Calculated properties

Within r²SCAN, KAg$_{2}$InF$_{6}$ in #14 is found to have an energy above the convex hull of 22 meV/atom, a cohesive energy per atom of 3.63 eV atom⁻¹ and a ρ of 5.03 g/cc.

Within r²SCAN, SrPt$_{2}$Al$_{5}$ in #71 is found to have a C11 of 153 GPa, a C12 of 64.7 GPa, a C13 of 39.7 GPa, a C22 of 174 GPa, a C23 of 58.7 GPa and a C33 of 145 GPa.

LiInI$_{2}$ in #62 was studied in r2SCAN+rVV10, where its enthalpy of formation equals -0.9 eV atom⁻¹.

B in #58 was studied in r²SCAN, where its bulk-to-shear modulus ratio equals 0.92, its longitudinal sound velocity equals 14.7 km/s, its shear sound velocity equals 9.81 km/s, its average elastic wave velocity v$_{m}$ equals 10.7 km/s, its θ$_{Debye}$ equals 1670 K and its amorphous limit of the lattice thermal conductivity equals 5.2 W/m-K. As measured, B (phase not stated) has a longitudinal speed of sound of 13.9 km/s, a transverse speed of sound of 9 km/s and a Debye temperature of 1220 K (calorimetric, fit at T near theta/2).

CaFeCoC$_{2}$ in #119 was studied in r²SCAN, where its bulk elastic modulus equals 144 GPa.

Within r²SCAN, Y$_{2}$FeSi in #38 is found to have a magnetization of 0.26 T and a spin polarisation at the Fermi level of 29 %.

La4Co3O9 in Pnma was studied in r2SCAN+U, where its O 2p electron count per atom (filled states) equals 4.9 and its centroid of the occupied O 2p PDOS (E$_{VBM}$ = 0) equals -3.17 eV.

Within r2SCAN+U, CeInSn$_{2}$Br$_{8}$ in #10 is found to have a b-axis hole mass m$_{h}$,b of 0.53 mₑ, an effective mass of holes at an angle of 3° to [101] of 0.81 mₑ and an effective mass of holes at an angle of 6° to [10$\bar{1}$] of 3.3 mₑ.